Calculated properties

crystal, space group, method, surface energy [J/m2]
Ti16CuBiPb6O40(110) surface, "P1, #1", DFT-r2SCAN, 0.57